Task: estimate the r2SCAN meta-GGA result for La₄PNS₂ (P2/m).
Answer: electrons per atom (filled shells, La 5d) 1.8, band centre from the Fermi level (filled shells, La 5d) -2.86 eV, electrons per atom (filled shells, La 4f) 0.2, band centre from the Fermi level (filled shells, La 4f) -2.46 eV, electrons per atom (filled shells, P 3p) 3.7 and band centre from the Fermi level (filled shells, P 3p) -2.58 eV

Task: estimate the r2SCAN+rVV10 result for C₈H₈Cl₃N₃O₄S₂ (P-1).
Answer: electrons per atom (filled shells, N 2p) 4.0, band centre from the valence band top (filled shells, N 2p) -5.36 eV, electrons per atom (filled shells, S 3p) 1.5, band centre from the valence band top (filled shells, S 3p) -7.73 eV, electrons per atom (filled shells, Cl 3p) 5.0 and band centre from the valence band top (filled shells, Cl 3p) -3.05 eV

Q: What does r2SCAN meta-GGA give for Ta₂NbO₇F (Cmmm)?
A: The electrons per atom (filled shells, F 2p) is 5.6 and the band centre from the valence band top (filled shells, F 2p) is -4.28 eV.

Task: estimate the r2SCAN meta-GGA result for La₃Co₄Ge₄ (C2/m).
Answer: electrons per atom (filled shells, Ge 4s) 1.4, band centre from the Fermi level (filled shells, Ge 4s) -8.76 eV, electrons per atom (filled shells, Ge 4p) 3.1 and band centre from the Fermi level (filled shells, Ge 4p) -2.71 eV

Q: What does r2SCAN meta-GGA give for LiY(CN2)2 (Pbcn)?
A: The electrons per atom (filled shells, Y 4d) is 1.3, the band centre from the valence band top (filled shells, Y 4d) is -3.89 eV, the electrons per atom (filled shells, C 2p) is 1.9, the band centre from the valence band top (filled shells, C 2p) is -4.67 eV, the electrons per atom (filled shells, N 2p) is 4.0 and the band centre from the valence band top (filled shells, N 2p) is -3.14 eV.

Task: estimate the r2SCAN meta-GGA result for Zr4Pd2O (Fd-3m).
Answer: electrons per atom (filled shells, Zr 4d) 2.9, band centre from the Fermi level (filled shells, Zr 4d) -2.22 eV, electrons per atom (filled shells, Pd 4d) 9.1, band centre from the Fermi level (filled shells, Pd 4d) -3.94 eV, electrons per atom (filled shells, O 2p) 4.9 and band centre from the Fermi level (filled shells, O 2p) -7.08 eV

Q: What does r2SCAN+rVV10 give for C₁₅H₁₆ClNO₂S (P-1)?
A: The electrons per atom (filled shells, N 2p) is 3.9, the band centre from the valence band top (filled shells, N 2p) is -4.89 eV, the electrons per atom (filled shells, S 3p) is 1.5, the band centre from the valence band top (filled shells, S 3p) is -7.33 eV, the electrons per atom (filled shells, Cl 3p) is 5.1 and the band centre from the valence band top (filled shells, Cl 3p) is -3.03 eV.

Q: What does r2SCAN+rVV10 give for CsNaHfSe3 (Cmcm)?
A: The electrons per atom (filled shells, Cs 5p) is 6.0, the band centre from the valence band top (filled shells, Cs 5p) is -7.87 eV, the electrons per atom (filled shells, Hf 5d) is 2.7, the electrons per atom (filled shells, Se 4p) is 4.9 and the band centre from the valence band top (filled shells, Se 4p) is -1.62 eV.

Task: estimate the r2SCAN meta-GGA result for Cr4SnGeN2 (P-6m2).
Answer: electrons per atom (filled shells, Cr 3d) 4.8, band centre from the Fermi level (filled shells, Cr 3d) -2.81 eV, electrons per atom (filled shells, Sn 5s) 1.4, band centre from the Fermi level (filled shells, Sn 5s) -8.33 eV, electrons per atom (filled shells, Sn 5p) 2.8 and band centre from the Fermi level (filled shells, Sn 5p) -4.33 eV

Task: estimate the r2SCAN meta-GGA result for KFeIrP2 (I-4m2).
Answer: electrons per atom (filled shells, P 3p) 3.8 and band centre from the Fermi level (filled shells, P 3p) -4.25 eV

Q: What does r2SCAN meta-GGA give for Ti₄RhGa₃ (P4/mmm)?
A: The electrons per atom (filled shells, Ga 4p) is 2.4 and the band centre from the Fermi level (filled shells, Ga 4p) is -3.27 eV.

Q: What does r2SCAN meta-GGA give for La₂Pt₆P (C2/m)?
A: The electrons per atom (filled shells, P 3p) is 3.4 and the band centre from the Fermi level (filled shells, P 3p) is -5.46 eV.

Task: estimate the r2SCAN+rVV10 result for C₃₂H₂₈Ag₂F₂N₂O₄ (P-1).
Answer: electrons per atom (filled shells, Ag 4d) 9.8, band centre from the valence band top (filled shells, Ag 4d) -1.96 eV, electrons per atom (filled shells, C 2p) 2.8, band centre from the valence band top (filled shells, C 2p) -5.35 eV, electrons per atom (filled shells, O 2p) 4.7 and band centre from the valence band top (filled shells, O 2p) -3.78 eV

Q: What does r2SCAN+rVV10 give for C₂₄H₂₈LiN₈PrS₄ (I-4)?
A: The electrons per atom (filled shells, H 1s) is 0.6, the band centre from the valence band top (filled shells, H 1s) is -5.47 eV, the electrons per atom (filled shells, S 3p) is 4.4 and the band centre from the valence band top (filled shells, S 3p) is -1.36 eV.

Q: What does r2SCAN meta-GGA give for Pb₂Pa₂S₇ (Imm2)?
A: The electrons per atom (filled shells, Pb 6s) is 1.9, the band centre from the valence band top (filled shells, Pb 6s) is -7.03 eV, the electrons per atom (filled shells, Pb 6p) is 1.5, the electrons per atom (filled shells, Pa 6d) is 2.6, the electrons per atom (filled shells, Pa 5f) is 1.6 and the band centre from the valence band top (filled shells, Pa 5f) is -1.89 eV.

Task: estimate the r2SCAN meta-GGA result for Pt₆CuSn (P4/mmm).
Answer: electrons per atom (filled shells, Sn 5p) 2.5 and band centre from the Fermi level (filled shells, Sn 5p) -5.26 eV

Task: estimate the r2SCAN meta-GGA result for CaCu₅Si₂ (Immm).
Answer: electrons per atom (filled shells, Cu 3d) 9.7, band centre from the Fermi level (filled shells, Cu 3d) -3.36 eV, electrons per atom (filled shells, Si 3p) 3.6 and band centre from the Fermi level (filled shells, Si 3p) -3.41 eV

Task: estimate the r2SCAN+rVV10 result for C11H14N2OS (P-1).
Answer: electrons per atom (filled shells, N 2p) 3.7, band centre from the valence band top (filled shells, N 2p) -6.10 eV, electrons per atom (filled shells, S 3p) 4.4 and band centre from the valence band top (filled shells, S 3p) -1.16 eV

Task: estimate the r2SCAN+U result for FrCoO2 (Cmcm).
Answer: electrons per atom (filled shells, Co 3d) 7.0, band centre from the valence band top (filled shells, Co 3d) -3.37 eV, electrons per atom (filled shells, O 2p) 5.1 and band centre from the valence band top (filled shells, O 2p) -2.40 eV

Q: What does r2SCAN meta-GGA give for Ba₃AlSb₂O₉ (P-3m1)?
A: The electrons per atom (filled shells, Ba 5p) is 5.9, the band centre from the Fermi level (filled shells, Ba 5p) is -13.03 eV, the electrons per atom (filled shells, Al 3p) is 0.7, the band centre from the Fermi level (filled shells, Al 3p) is -6.53 eV, the electrons per atom (filled shells, Sb 5s) is 1.0 and the band centre from the Fermi level (filled shells, Sb 5s) is -9.30 eV.

Task: estimate the r2SCAN+U result for Fe₁₇InO₂₄ (Imm2).
Answer: electrons per atom (filled shells, Fe 3d) 5.9, band centre from the valence band top (filled shells, Fe 3d) -5.79 eV, electrons per atom (filled shells, In 5s) 0.5, band centre from the valence band top (filled shells, In 5s) -6.87 eV, electrons per atom (filled shells, In 5p) 0.8 and band centre from the valence band top (filled shells, In 5p) -5.38 eV

Q: What does r2SCAN meta-GGA give for Cu3Cr4Te8 (Imm2)?
A: The electrons per atom (filled shells, Te 5p) is 4.5 and the band centre from the Fermi level (filled shells, Te 5p) is -3.03 eV.

Task: estimate the r2SCAN meta-GGA result for La₃Rh₂Sn₄ (C2/m).
Answer: electrons per atom (filled shells, La 5d) 2.1, band centre from the Fermi level (filled shells, La 5d) -2.08 eV, electrons per atom (filled shells, La 4f) 0.2, band centre from the Fermi level (filled shells, La 4f) -1.53 eV, electrons per atom (filled shells, Rh 4d) 8.4 and band centre from the Fermi level (filled shells, Rh 4d) -2.36 eV

Q: What does r2SCAN+rVV10 give for Cs₂VTeSe₂ (C2/m)?
A: The electrons per atom (filled shells, Cs 5p) is 6.0, the band centre from the valence band top (filled shells, Cs 5p) is -8.58 eV, the electrons per atom (filled shells, V 3d) is 3.8, the band centre from the valence band top (filled shells, V 3d) is -1.97 eV, the electrons per atom (filled shells, Te 5s) is 1.8 and the band centre from the valence band top (filled shells, Te 5s) is -10.28 eV.

Task: estimate the r2SCAN meta-GGA result for CaMg₄Sn₂ (P4₂/mnm).
Answer: electrons per atom (filled shells, Sn 5s) 1.7, band centre from the Fermi level (filled shells, Sn 5s) -7.65 eV, electrons per atom (filled shells, Sn 5p) 4.4 and band centre from the Fermi level (filled shells, Sn 5p) -2.41 eV

Task: estimate the r2SCAN meta-GGA result for KNa₇Pb₂O₇ (P2₁/c).
Answer: electrons per atom (filled shells, K 3p) 5.9, band centre from the valence band top (filled shells, K 3p) -13.17 eV, electrons per atom (filled shells, Pb 6s) 1.2, band centre from the valence band top (filled shells, Pb 6s) -6.87 eV, electrons per atom (filled shells, Pb 6p) 1.3 and band centre from the valence band top (filled shells, Pb 6p) -2.65 eV

Task: estimate the r2SCAN meta-GGA result for V₄ZnC₃ (P6₃/mmc).
Answer: electrons per atom (filled shells, V 3d) 3.9, band centre from the Fermi level (filled shells, V 3d) -2.91 eV, electrons per atom (filled shells, Zn 3d) 10, band centre from the Fermi level (filled shells, Zn 3d) -6.77 eV, electrons per atom (filled shells, C 2p) 3.3 and band centre from the Fermi level (filled shells, C 2p) -4.44 eV

Q: What does r2SCAN meta-GGA give for Sr₃Au₄P₂ (C2/m)?
A: The electrons per atom (filled shells, Au 5d) is 9.8, the band centre from the Fermi level (filled shells, Au 5d) is -4.75 eV, the electrons per atom (filled shells, P 3p) is 4.4 and the band centre from the Fermi level (filled shells, P 3p) is -3.04 eV.

Task: estimate the r2SCAN meta-GGA result for ScTi₂Co₉ (R-3m).
Answer: electrons per atom (filled shells, Sc 3d) 1.9, band centre from the Fermi level (filled shells, Sc 3d) -2.46 eV, electrons per atom (filled shells, Ti 3d) 2.9, band centre from the Fermi level (filled shells, Ti 3d) -2.24 eV, electrons per atom (filled shells, Co 3d) 7.8 and band centre from the Fermi level (filled shells, Co 3d) -2.86 eV

Task: estimate the r2SCAN meta-GGA result for CuAgAu₆ (P4/mmm).
Answer: electrons per atom (filled shells, Cu 3d) 9.8, band centre from the Fermi level (filled shells, Cu 3d) -2.28 eV, electrons per atom (filled shells, Ag 4d) 9.9, band centre from the Fermi level (filled shells, Ag 4d) -4.58 eV, electrons per atom (filled shells, Au 5d) 9.8 and band centre from the Fermi level (filled shells, Au 5d) -4.49 eV

Q: What does r2SCAN meta-GGA give for Mg6Cu6Zn (P6/mmm)?
A: The electrons per atom (filled shells, Cu 3d) is 9.8, the band centre from the Fermi level (filled shells, Cu 3d) is -3.27 eV, the electrons per atom (filled shells, Zn 3d) is 10 and the band centre from the Fermi level (filled shells, Zn 3d) is -7.43 eV.

Task: estimate the r2SCAN+rVV10 result for Rb₃InSb₂ (Ibam).
Answer: electrons per atom (filled shells, Rb 4p) 6.0, band centre from the valence band top (filled shells, Rb 4p) -12.07 eV, electrons per atom (filled shells, In 5s) 1.2, band centre from the valence band top (filled shells, In 5s) -5.21 eV, electrons per atom (filled shells, In 5p) 1.9 and electrons per atom (filled shells, Sb 5s) 1.7